Simulation summary

The reaction Hf(NEtMe)4 → HfC12H32N4(H)* (in which the surface's O-H bond parts, with what it took from the surface in brackets; Hf(NEtMe)4 = tetrakis(ethylmethylamido)hafnium) at a full inhibitor layer of aniline (bound by aniline + OH* → C6H6N* + H2O; 4.2 per nm²) on a-HfO$_2$ with a surface OH coverage of 6.7 per nm² (surface cell area 1.19 nm², p = 10 Pa) was studied in transition-state theory on ωB97M-V//r²SCAN+rVV10 (remark: not checked against measurements; a product has no bond to the surface, and might desorb; a surface atom is drawn up, over an unknown barrier; an unconfirmed saddle; crowded by its periodic images; one patch of a glass that a learned potential made; the product can fall back, so it assumes a further step that takes 1 s; with estimated vibrations), where its lg(r$_{net}$ / s⁻¹) per site, competing pathways excluded, T = 150 °C equals -31.9, its lg(r$_{net}$ / s⁻¹) per site, competing pathways excluded, T = 250 °C equals -29.3 and its lg(r$_{net}$ / s⁻¹) per site, competing pathways excluded, T = 350 °C equals -27.6.

Within optB88-vdW//r²SCAN+rVV10, the reaction O-H* + SiH2I2 → O-SiHI2* + H2 at a full inhibitor layer of (dimethylamino)trimethylsilane (bound by SiMe3(NMe2) + H* → SiC3H9* + C2H7N; 2.8 per nm²), less one molecule per cell, on a-SiO$_2$ with a surface OH coverage of 4.1 per nm² (A = 1.45 nm² per cell) (remark: not checked against measurements; one patch of a glass that a learned potential made; the slab has a lower form) is found to have a ΔE, separated reactants → adsorbed products of -0.92 eV and a ΔE, separated reactants → separated products of -0.81 eV.

The reaction MoF6 → MoF5* + F* at a full inhibitor layer of butanethiol (bound by BuSH → C4H9S* + ½ H2; 6.1 per nm²), less one molecule per cell, on clean W(110) (A = 1.48 nm² per cell) was studied in r²SCAN+rVV10 (remark: an unconfirmed saddle; the inhibitors move aside, over an unknown barrier; the reference layer relaxed to a lower form), where its Bader atomic charge of the W atom taking part in the reaction, at the transition state equals 0.02 e, its Bader atomic charge of the Mo atom taking part in the reaction, at the transition state equals 1.90 e and its Bader atomic charge of the F atom taking part in the reaction, at the transition state equals -0.75 e.

The reaction Ru(tmm)(CO)3 → Ru(tmm)(CO)2* + CO* (Ru(tmm)(CO)3 = tricarbonyl(trimethylenemethane)ruthenium) at a full inhibitor layer of 1-octanethiol (bound by OctSH → C8H17S* + ½ H2; 5.6 per nm²), less one molecule per cell, on bare TiN(100) (1.78 nm² cell, gas at 10 Pa) was studied in transition-state theory on rev-vdW-DF2//r²SCAN+rVV10 (remark: not checked against measurements; a higher saddle may lie on the way; from a constrained structure, not a true saddle; its electronic state is in doubt; the reference layer relaxed to a lower form; with estimated vibrations), where its Arrhenius activation energy E$_a$ with the adsorbed state as initial state, T = 250 °C equals 2.73 eV, its log10 of the first-order rate constant for reaction of the adsorbed species, in s⁻¹, at 250 °C equals -15.0 and its log10 of the forward rate per site in s⁻¹ at 250 °C, ignoring the reverse reaction equals -25.7.

The reaction Ru(tmm)(CO)3 → Ru(tmm)(CO)2* + CO* (Ru(tmm)(CO)3 = tricarbonyl(trimethylenemethane)ruthenium) at a full inhibitor layer of (tert-butyl)(dimethylamino)dimethylsilane (bound by SiMe2(tBu)(NMe2) → SiC8H20N* + ½ H2; 1.9 per nm²) on clean Ru(0001) (surface cell area 1.57 nm², p = 10 Pa) was studied in transition-state theory on r²SCAN+rVV10 (remark: not checked against measurements; from a constrained structure, not a true saddle; the inhibitors move aside, over an unknown barrier; the rate leaves out the wait in a deeper state, so may be far too fast; the top may be a constrained point on the way into the layer; with estimated vibrations), where its log10(A / s⁻¹) for the reaction from the adsorbed state at 250 °C equals 12.1 and its log10 of the first-order rate constant for reaction of the adsorbed species, in s⁻¹, at 250 °C equals -2.1.